{"formula": "NaAuH3", "sg": "C2/m", "xc": "DFT (r2SCAN)", "magnetization M [Bohr magnetons per atom]": 0.00}
{"formula": "CaScO(BO3)", "sg": "P21/m", "xc": "DFT (r2SCAN)", "magnetization M [Bohr magnetons per atom]": 0.00}